Q: What does r2SCAN give for the magnesium zinc arsenide MgZn2As2 [P-3m1, #164]?
A: The mean on site force constant (Mg) is 40 N/m, the mean on site force constant (Zn) is 78 N/m and the mean on site force constant (As) is 118 N/m.

Q: What does r2SCAN+U give for KCr(SO4)2 [P-3]?
A: The mean on site force constant (K) is 26 N/m, the mean on site force constant (Cr) is 373 N/m, the mean on site force constant (S) is 1227 N/m and the mean on site force constant (O) is 377 N/m.

Task: estimate the r2SCAN result for Tm4RhIn [F-43m].
Answer: mean on site force constant (Tm) 90 N/m, mean on site force constant (Rh) 84 N/m and mean on site force constant (In) 78 N/m

Q: What does r2SCAN give for the barium gold scandium oxide Ba2AuScO4 [P4/mmm, #123]?
A: The mean on site force constant (Ba) is 95 N/m, the mean on site force constant (Au) is 207 N/m, the mean on site force constant (Sc) is 259 N/m and the mean on site force constant (O) is 154 N/m.

Q: What does r2SCAN give for intermetallic ErTi2Ga4 [I4/mmm, #139]?
A: The mean on site force constant (Er) is 117 N/m, the mean on site force constant (Ti) is 139 N/m and the mean on site force constant (Ga) is 105 N/m.

Task: estimate the r2SCAN+U result for the barium hafnium vanadium oxide Ba3HfV2O9 [C2, #5].
Answer: mean on site force constant (Ba) 127 N/m, mean on site force constant (Hf) 345 N/m, mean on site force constant (V) 328 N/m and mean on site force constant (O) 168 N/m

Q: What does r2SCAN give for EuIrSi3 [I4mm]?
A: The mean on site force constant (Eu) is 107 N/m, the mean on site force constant (Ir) is 288 N/m and the mean on site force constant (Si) is 139 N/m.

Q: What does r2SCAN+U give for the zinc manganese oxide ZnMnO2 [I-42d, #122]?
A: The mean on site force constant (Zn) is 170 N/m, the mean on site force constant (Mn) is 163 N/m and the mean on site force constant (O) is 187 N/m.

Task: estimate the r2SCAN result for the calcium gallium ruthenium oxide Ca2GaRuO6 [P21/c, #14].
Answer: mean on site force constant (Ca) 127 N/m, mean on site force constant (Ga) 234 N/m, mean on site force constant (Ru) 565 N/m and mean on site force constant (O) 193 N/m

Task: estimate the r2SCAN+U result for the gallium aluminum vanadium oxide Ga2AlVO6 [C2/c, #15].
Answer: mean on site force constant (Ga) 366 N/m, mean on site force constant (Al) 288 N/m, mean on site force constant (V) 347 N/m and mean on site force constant (O) 270 N/m

Task: estimate the r2SCAN+rVV10 result for Hg2As3Br [C2/c].
Answer: mean on site force constant (Hg) 87 N/m, mean on site force constant (As) 167 N/m and mean on site force constant (Br) 29 N/m

Q: What does r2SCAN+rVV10 give for Pb2Ti3O8 [C2/m]?
A: The mean on site force constant (Pb) is 120 N/m, the mean on site force constant (Ti) is 305 N/m and the mean on site force constant (O) is 185 N/m.